First-principles data

Task: estimate the r2SCAN+rVV10 + harmonic transition-state theory on rescaled r2SCAN geometries and vibrations result for S(i) diffusion in titanium disilicide (TiSi2) in Cmcm, no. 63 (kick-out path with S replacing lattice Si, fastest axis [001], S2 pressure of 1 bar, dilute limit, compound formation neglected) (remark: not checked against measurements; an unconverged hop may be higher).
Answer: base-10 logarithm of the permeability in atoms per meter per second at 100 °C -50.9, base-10 logarithm of the permeability in atoms per meter per second at 400 °C -20.5 and base-10 logarithm of the permeability in atoms per meter per second at 800 °C -6.3